First-principles data

[r2SCANh] NaLi₂BeAlS₄ (C2/m): net spin moment = 0.00 Bohr magnetons per atom
[r2SCAN+U] CsCrMo2O8 (P-3m1): net spin moment = 0.00 Bohr magnetons per atom
[HSE06 hybrid DFT] SrSm₂BeO₅ (Pmc2₁) (remark: 4f moments left out): net spin moment = 0.00 Bohr magnetons per atom
[HSE06 hybrid DFT] Lu₃TaO₄N₂ (P2₁): net spin moment = 0.00 Bohr magnetons per atom
[DFT (PBE)] Sc2O3 (C2/m): net spin moment = 0.00 Bohr magnetons per atom
[HSE06 hybrid DFT] uranium diarsenide (Cmmm): net spin moment = 0.69 Bohr magnetons per atom
[r2SCAN meta-GGA] ZrCo4Pt (F-43m): net spin moment = 1.12 Bohr magnetons per atom
[r2SCAN+rVV10] B₉O₁₃Cl (P2₁): net spin moment = 0.00 Bohr magnetons per atom
[r2SCAN+D3] magnesium dihydroxide (P31m): net spin moment = 0.00 Bohr magnetons per atom
[r2SCAN meta-GGA] RhGe₂Se₆ (P3̄1m): net spin moment = 0.00 Bohr magnetons per atom
[r2SCAN+rVV10] lithium calcium germanate (I4̄2m): net spin moment = 0.00 Bohr magnetons per atom
[r2SCAN+rVV10] HP-KB3O5 (C2/c): net spin moment = 0.00 Bohr magnetons per atom
[r2SCAN meta-GGA] NaCaScF6 (C2/c): net spin moment = 0.00 Bohr magnetons per atom
[r2SCAN meta-GGA] NaY₂CuSe₄ (R3m): net spin moment = 0.00 Bohr magnetons per atom
[r2SCAN meta-GGA] MgNi6 (R-3): net spin moment = 0.50 Bohr magnetons per atom
[r2SCAN meta-GGA] MgPdF6 (R-3): net spin moment = 0.00 Bohr magnetons per atom
[r2SCAN+U+rVV10] ZnMoCl4 (C2/m): net spin moment = 0.00 Bohr magnetons per atom
[r2SCAN meta-GGA] Co2ClF5 (C2): net spin moment = 0.00 Bohr magnetons per atom
[DFT (PBE)] ellisite (Tl₃AsS₃) (R3m): net spin moment = 0.00 Bohr magnetons per atom
[r2SCAN meta-GGA] MnSn₂O₆ (P4₂/mnm): net spin moment = 0.33 Bohr magnetons per atom
[r2SCAN+U] Ca₂VO₄ (P4₂/ncm): net spin moment = 0.00 Bohr magnetons per atom
[r2SCAN meta-GGA] K₂CoH₅ (Fmm2): net spin moment = 0.00 Bohr magnetons per atom
[r2SCAN meta-GGA] BaCa(CO3)2 (R-3c): net spin moment = 0.00 Bohr magnetons per atom
[r2SCAN+rVV10] NbNS₄ (P1̄): net spin moment = 0.00 Bohr magnetons per atom